Calculated properties

orthorhombic SnCu$_2$BaSe$_4$ (#40)
functional: r²SCAN
density: 5.43 g/cc
formation energy ΔE$_{cp}$ relative to the most competing phases: -1 meV atom⁻¹
atomisation energy per atom: 3.78 eV atom⁻¹
experimental value: density 5.501 g/cm³ (orthorhombic, X-ray density)

BaPtH4 (I4/mcm)
functional: r2SCAN+rVV10
magnetic moment: 0.0 μB/atom

cubic TaNa$_3$Se$_4$ (#217)
functional: r²SCAN
volume per atom: 26 Å³ per atom

Ni2PdAl2 (I4/mmm)
functional: r²SCAN
volume per atom: 12 Å³ per atom